Calculated properties

rhombohedral Mg2RuGa3 (R-3m), neutral Ga-on-Ru antisite defect (Ga_Ru), 24-atom simulation cell by HSE06 hybrid DFT -> density of states within about 0.4 eV of the Fermi energy 0.252 states/eV per atom
tetragonal SrCa2LaNi (P4/mmm), neutral vacancy on the Ni sublattice (V_Ni), 30-atom simulation cell by r2SCAN meta-GGA -> density of states within about 0.4 eV of the Fermi energy 0.919 states/eV per atom
hexagonal IrCu3 (P63/mmc), neutral vacancy on the Ir sublattice (V_Ir), 24-atom simulation cell by DFT (PBEsol) -> density of states within about 0.4 eV of the Fermi energy 0.848 states/eV per atom
tetragonal Mn2FeGeN (I4/mcm) by DFT (PBEsol) -> density of states within about 0.4 eV of the Fermi energy 1.044 states/eV per atom
rhombohedral CrRh4Ga3 (R-3m), neutral Rh-on-Ga antisite defect (Rh_Ga) (8-fold site), 32-atom simulation cell by r²SCAN+rVV10 -> density of states within about 0.4 eV of the Fermi energy 0.531 states/eV per atom, spin polarisation near the Fermi level 42.65 %, net spin magnetisation per cell 15.59 Bohr magnetons, largest local magnetic moment (spin contribution) 3.084 Bohr magnetons
cubic Cr12AlGaGe2 (Fm-3) by WC -> density of states within about 0.4 eV of the Fermi energy 0.703 states/eV per atom
monoclinic Ca2Y3S6 (C2/m), Cl substitutional on S (Cl_S) (site 2 of 2), site fraction 1/18 by HSE06 hybrid DFT -> density of states within about 0.4 eV of the Fermi energy 0.262 states/eV per atom
TiRu4Ge3 (Pmmm) by DFT-LDA -> density of states within about 0.4 eV of the Fermi energy 0.239 states/eV per atom
hexagonal Zr5Sn3P (P63/mcm), Cd substitutional on Sn (Cd_Sn), site fraction 1/12 by DFT (PBEsol) -> density of states within about 0.4 eV of the Fermi energy 0.572 states/eV per atom
monoclinic Ti3Ta3Si4 (C2) by r2SCAN meta-GGA -> density of states within about 0.4 eV of the Fermi energy 0.341 states/eV per atom
tetragonal In4NPAs2 (P-42m), neutral vacancy on the N sublattice (V_N), 32-atom simulation cell by r2SCAN meta-GGA -> density of states within about 0.4 eV of the Fermi energy 0.138 states/eV per atom
cubic PdBiAs (P213) by HSE06 hybrid DFT -> density of states within about 0.4 eV of the Fermi energy 0.329 states/eV per atom